Compound; Symmetry; Case; Functional; Remark; Result
the gas-phase dissociative electron attachment e⁻ + WF(OH) → W(OH)⁻ + F; -; -; PBE0-D3(BJ)//ωB97X-D3(BJ); "not checked against measurements; a ground state's spin is unsure"; Eth (thermochemical, 0 K) 5.30 eV
polar Pca2₁ HfO2 containing Ca on 6.25% of cation sites together with compensating O-site vacancies on 3.12% of O sites; -; ε_biax = +2%, (111) film, one Hf30Ca2O62 SQS, monodomain, axes: 1 long, 3 along P (P = 0 in fluorite); r²SCAN+rVV10; not checked against measurements; piezoelectric modulus d33,f of a laterally clamped film along the surface normal 2.31 pm/V
the reaction AlH3(N(CH3)3)* → AlH2(N(CH3)3)* + H* on Al/Ni-terminated NiAl(110) precovered with 1.8 (Cp) per nm²; -; 1.64 nm² cell; harmonic transition-state theory on optB88-vdW//rev-vdW-DF2; "the same calculation in rev-vdW-DF2 missed its lab check on clean surfaces' barriers; may be too fast, as any rise to the separated fragments isn't counted"; "log10(k1/s⁻¹), forward step, T = 200 °C 11.3; log10(k1/s⁻¹), forward step, T = 300 °C 11.7; log10(k1/s⁻¹), forward step, T = 400 °C 11.9; decadic logarithm of the reactive sticking coefficient at 300 °C in the absence of blocking by the layer 0.0"
a free-standing (100) film of 6 cation layers cut from polar orthorhombic (Pca21) HfO2; -; polar axis c, 1×2 cell, bare, doped with 1 Si for Hf per 51 Å² cell, dopants in the second cation layer; PBEsol on r²SCAN+rVV10 geometries; "the same calculation in r2SCAN+rVV10 missed its lab check; the doped film is only metastable; includes the doped film's leaving its phase with the dopants in the middle"; silicon segregation energy ΔE_seg (zero at the film center, negative = more stable) -0.062 eV per Si
P-decorated bcc Mo Σ11(332)[1-10] symmetric tilt GB; -; interstitial, 4.3 solute atoms/nm²; PBEsol + Landauer transport; "the same calculation in r2SCAN missed its lab check on pure metals' clean boundaries; the solute changed the boundary's structure; may not be converged"; "solute-induced increase in specific grain boundary resistance 0.297 fΩ m²; specific resistance 1.18 fΩ m²; ⟨R⟩, average electron reflection probability 59.6 %; area-normalised Landauer conductance, G/A 0.5038 ×10¹⁵ S/m²"
bare W(110) surface; -; "(cyclopentadienyl)tris(dimethylamido)hafnium adsorbed on a full inhibitor layer of benzaldehyde (bound by benzaldehyde → C7H5O* + ½ H2; 2.0 per nm²), 1.48 nm² supercell"; r²SCAN+rVV10; -; "shortest distance from the molecule's H to an inhibitor's O 2.35 Å; Hf height of the precursor above the pristine layer's top heavy atom 3.6 Å; total Bader charge of the adsorbed molecule 0.00 e"
Sc-substituted wurtzite GaN (41.7% cation-site substitution); -; (0001)-oriented film at 0% epitaxial strain, biaxial, one Ga28Sc20N48 special quasirandom structure, uniform switching through the hexagonal layered (h-BN-type) phase; DFT (LDA); -; spontaneous polarisation along c, taken as half the switched charge 112.9 μC cm⁻²
bare Cu(111) surface; -; "reaction [C5H4N]* + RuCp2 → C5H5* + [C5H4N]Ru(C5H5)* (RuCp2 = bis(cyclopentadienyl)ruthenium) at a full inhibitor layer of pyridine (bound by pyridine → C5H4N* + ½ H2; 4.7 per nm²), at a gas pressure of 10 Pa, in a 1.48 nm² simulation cell"; transition-state theory on rev-vdW-DF2//r²SCAN+rVV10; "not checked against measurements; from a constrained structure, not a true saddle; with estimated vibrations"; log10 of the surface reaction rate constant relative to the adsorbed state, k in s⁻¹, T = 250 °C -48.5
Ge; Fd-3m, cubic; iron interstitial at an intrinsic-type stacking fault with (111) fault plane, charge state 0, relative to its most stable bulk site; r²SCAN (VASP); not checked against measurements; "E_seg (0.0 Å from the fault midplane, coordinated by 6 Ge) -0.116 eV; E_seg (0.8 Å from the fault midplane, coordinated by 3 Ge) 0.210 eV; E_seg (1.6 Å from the fault midplane, coordinated by 6 Ge) -0.136 eV; E_seg (1.6 Å from the fault midplane, coordinated by 4 Ge) 0.168 eV; E_seg (3.3 Å from the fault midplane, coordinated by 6 Ge) 0.037 eV; E_seg (11.5 Å from the fault midplane, coordinated by 6 Ge) 0.170 eV"
2H-WSe2; P6_3/mmc, hexagonal; Ru interstitial (Ru(i)); DD-RSH-CAM; -; "shortest Ru–Se bond length, q = +2 2.50 Å; shortest Ru–Se bond length, q = +1 2.36 Å; shortest Ru–Se bond length, q = 0 2.33 Å; shortest Ru–Se bond length, q = -1 2.31 Å; shortest Ru–Se bond length, q = -2 2.29 Å"
wurtzite AlN with In on 50% of the cation sites; -; stress-free, one quasi-random Al24In24N48 cell; DFT (PBEsol); -; "static dielectric constant perpendicular to c at fixed strain 10.54; εzz (static, z ∥ c) at constant strain 12.02"
diamond cubic Si; -; Re at a substitutional site (Re(Si)), charge +1, spin 1, about Td symmetry, nucleus: Si with 4 Si at 2.35 to 2.37 Å, 3.88 Å from the atom with the most spin, mean of 12 alike; DD-PBE0 on HSE06 geometries; the isotropic part lacks core polarization; "Fermi-contact hyperfine coupling a for silicon-29 -12.9 MHz; anisotropic part b of the silicon-29 hyperfine interaction (where A∥ = a + 2b) -1.89 MHz"
tetragonal (P42/nmc) Hf0.5Zr0.5O2 co-doped with Al on 12.5% and Ge on 6.25% of the cation sites, with compensating vacancies on 3.12% of the O sites; -; zero external stress, random alloy modelled by one Hf13Zr13Al4Ge2O62 SQS; DFT (LDA); "not checked against measurements; the tetragonal cell is distorted, and is tetragonal only on average"; mean high-frequency relative permittivity 5.01
formation of cyclo[C(CHC)CH(O)CHCHCHCH]* and H* from cyclo[C(CHCH)CH(O)CHCHCHCH]* on the Ru(10-15) facet; -; -; optB88-vdW//rev-vdW-DF2; not checked against measurements; surface reaction energy ΔE, each adsorbate in its own cell -0.81 eV
reaction C2* → 2 C* on Al-terminated θ-CuAl2(001); -; -; harmonic transition-state theory on rev-vdW-DF2; "this method missed its lab check on barriers; the saddle has no imaginary mode on a rigid slab"; "log10(k1/s⁻¹), forward step, T = 200 °C -7.7; log10(k1/s⁻¹), forward step, T = 300 °C -4.0; log10(k1/s⁻¹), forward step, T = 400 °C -1.4; log10 of the backward rate constant in site⁻¹ s⁻¹ at 300 °C and unit coverages -2.2"
TiAs; P6_3/mmc, hexagonal; after r2SCAN structural relaxation; r²SCAN + SOC + Boltzmann transport with a constant mean free path; the same calculation in r2SCAN missed its lab check; "1/(e·abs(mean RH)) at 295 K 2.86 ×10²² cm⁻³; μH(295 K) per nm of mean free path 0.910 cm²/(V s)"